solid Cu2(C10H22N3)2 (C10H22N3 has SMILES CC(C)N=C([N-]C(C)C)NC(C)C), 2 formula units per primitive cell of the C2/c molecular crystal; rev-vdW-DF2; mean r(Cu–N) 1.874 angstrom; mean bridged Cu-Cu distance 2.420 Å; closest intermolecular H···H contact 2.15 angstrom; shortest C···H contact between neighbouring molecules 2.84 angstrom; shortest N···H contact between neighbouring molecules 2.93 angstrom; shortest Cu···C contact between neighbouring molecules 3.76 angstrom
solid Cu2(C10H21N2O)2 (C10H21N2O has SMILES CC(C)N=C([N-]C(C)C)OC(C)C), molecular crystal, space group P21/c, 4 formula units per primitive cell, an ordered model of a disordered crystal; rev-vdW-DF2; mean r(Cu–N) 1.872 angstrom; mean bridged Cu-Cu distance 2.447 Å; closest intermolecular H···H contact 2.24 angstrom; shortest N···H contact between neighbouring molecules 2.79 angstrom; shortest C···H contact between neighbouring molecules 2.91 angstrom; shortest Cu···C contact between neighbouring molecules 3.46 angstrom
solid Cu(C9H13N2)2 (C9H13N2 has SMILES C(=C1CCC[N-]1)C1=NCCC1), 4 formula units per primitive cell of the C2/c molecular crystal; rev-vdW-DF2; mean r(Cu–N) 1.965 angstrom; shortest C···H contact between neighbouring molecules 2.47 angstrom; closest intermolecular H···H contact 2.00 angstrom; shortest N···H contact between neighbouring molecules 2.64 angstrom; shortest Cu···C contact between neighbouring molecules 4.35 angstrom
solid Cu2(C12H30N5Si2)2 (C12H30N5Si2 has SMILES CN(C)C(=N[Si](C)(C)C)N=C([N-][Si](C)(C)C)N(C)C), molecular crystal, space group C2/c, 2 formula units per primitive cell; rev-vdW-DF2; mean r(Cu–N) 1.872 angstrom; shortest N···H contact between neighbouring molecules 2.59 angstrom; closest intermolecular H···H contact 2.23 angstrom; shortest C···H contact between neighbouring molecules 2.91 angstrom